Simulation summary

At the r²SCAN+U level, the (001) surface plane of MnFeSi<sub>2</sub>O<sub>6</sub> [C2/c, monoclinic] (top layer O, then O and O) shows a displacement of surface oxygen atoms away from the middle of the slab of -0.51 Å.